First-principles data

At the TASK level, the N-decorated V_O near the interface of amorphous Al₂O₃ on ZnO(112̄0) (z = 0.5 Å into amorphous Al₂O₃, with z = 0 at interface 1) (remark: one site in one model; one charge is only metastable; the defect moves or rebonds away from this site; includes a wider rearrangement of the stack; the same calculation in HSE06 missed its lab check) shows a defect transition level (+5/+3) above E_V of ZnO of -1.05 eV and a defect transition level (+4/+3) above E_V of ZnO of -2.18 eV.